{"compound": "(0001) surface of β-Si3N4 covered with NH2 (6.0 nm⁻²) and NH (6.0 nm⁻²)", "system": "reaction NH2* + aniline → NHPh* + NH3 (surface group's replacement), simulation cell of area 1.50 nm²", "method": "rev-vdW-DF2//r2SCAN+rVV10", "remark": "not checked against measurements", "activation energy from the adsorbed state [eV]": 2.06, "transition state energy ETS referenced to the non-interacting reactants [eV]": 1.54, "back-reaction barrier from the surface-bound products [eV]": 1.54, "maximum rise in energy from any state to a later one on the full reaction and desorption profile [eV]": 2.06}
{"compound": "amorphous indium gallium zinc oxide with an atomic ratio of In:Ga:Zn = 5:1:6", "system": "Zn atom (bonded to 5 O; to 4 O without the defect; 3.78 Å from the defect) at interstitial H (charge -1; as H on metal; nearest metals Zn at 1.6 Å, In at 2.6 Å, Zn at 2.7 Å, Ga at 3.1 Å and Zn at 3.1 Å)", "method": "LAK on r2SCAN geometries", "remark": "such values missed their lab check; a learned potential made the glass; usually not the lowest form at this charge; includes a lasting rearrangement of the glass", "zinc-67 quadrupolar coupling C_Q [MHz]": -14.4}
{"compound": "O interstitial near the amorphous Al2O3/amorphous In3GaZn2O8 interface", "system": "2.3 Å into the amorphous Al2O3 from interface 1, bonded to 2 O at charge +2, bonded to 1 Al + 1 In + 1 Zn at charge -2, Fermi level at the VBM of amorphous In3GaZn2O8, against O2 molecules", "method": "r2SCAN", "remark": "one site in one model; not converged with the cell's size; its depth differs with its charge; not checked against measurements", "formation energy (q = +2) [eV]": 1.35}
{"compound": "amorphous indium gallium zinc oxide with an atomic ratio of In:Ga:Zn = 2:1:1", "system": "H atom (neighbours Zn at 1.64 Å (which has 3 O), Zn at 1.73 Å (3 O); nearest O at 2.67 and 2.71 Å) at an O vacancy with one H 2.3 Å away (charge -1; as H on metal; the missing O was bonded to 1 In, 1 Ga and 1 Zn; the metals nearest to the vacant site are Ga at 1.6 Å, In at 1.8 Å, Zn at 2.6 Å, Zn at 2.9 Å and Ga at 3.4 Å)", "method": "HSE06 on r2SCAN geometries", "remark": "such values missed their lab check, which had only other elements; a learned potential made the glass; metals trap two of the electrons, and in HSE06 such forms are almost never as stable as charge +1", "NQCC C_Q for ²H [MHz]": 0.078, "quadrupolar asymmetry parameter ηQ": 0.23}
{"compound": "anatase (TiO2)", "system": "substitutional Cr impurity at the Ti site (CrTi), charge 0, spin 1, about C2v symmetry, nucleus: O with 1 Cr at 1.89 Å and 2 Ti at 1.95 to 1.99 Å, 1.89 Å from the atom with the most spin, mean of 2 alike", "method": "PBEsol on HSE06 geometries", "isotropic part of the ¹⁷O hyperfine tensor [MHz]": 3.46, "electron–nuclear dipolar coupling constant T for ¹⁷O (A∥ = A_iso + 2T) [MHz]": -2.73, "CQ(¹⁷O) [MHz]": -2.91, "Voronoi atomic spin population ρ [electrons]": 0.003}
{"compound": "adsorbate-free monoclinic HfO2(001) surface", "system": "ordered monolayer of the thiol C11H25NS (R-SH → RS* + H*, R = 11-aminoundecyl, H* on a surface anion), coverage 3.79 molecules nm⁻², 1 per surface cell", "method": "rev-vdW-DF2", "remark": "not checked against measurements; the surface may rebuild to a lower form", "ΔE_rxn per molecule (vs uncoated surface + gas, negative if favourable) [eV]": -2.49, "SAM formation energy per area vs the unfunctionalized surface and gas-phase precursor (favorable when negative) [eV/nm²]": -9.5}
{"compound": "amorphous indium gallium zinc oxide with an atomic ratio of In:Ga:Zn = 1:3:6", "system": "O atom (bonded to 2 Ga and 1 Zn; 3.14 Å from the defect) at interstitial H (charge +1; as a hydroxyl; nearest metals Ga at 2.4 Å, Ga at 2.5 Å, Zn at 2.8 Å, In at 3.4 Å and Zn at 3.5 Å)", "method": "HSE06 on r2SCAN geometries", "remark": "such values missed their lab check; a learned potential made the glass", "¹⁷O quadrupolar coupling constant C_Q [MHz]": 4.82}
{"compound": "cleavage of the Si–Si bond in the Si cluster model SiH2F-SiH3 by aqueous OH⁻", "system": "3 extra explicit H2O, [etchant] = 1 M, associative pathway", "method": "PBE0-D3(BJ)/SMD//B3LYP-D4", "remark": "this method missed its lab check; rough, as its top isn't a saddle", "Gibbs energy of activation at 25 °C taken as the largest increase from the reactants or any preceding minimum [kJ/mol]": 32.5, "log10 of the per-bond transition state theory rate in s⁻¹ at 25 °C in 1 M etchant": 7.1}